DFT results

With DD-PBE0 on HSE06 geometries, we obtain for the (Ta_Zr + Sc_Zr) complex in monoclinic zirconium(IV) oxide (charge +1, spin 1/2, about C1 symmetry, nucleus: Zr with 7 O at 2.06 to 2.23 Å, 2.2 Å from the atom with the most spin) a ⁹¹Zr quadrupole coupling constant CQ of -26.2 MHz and a spin-up minus spin-down electron count in the atom's Voronoi cell of -0.012 electrons.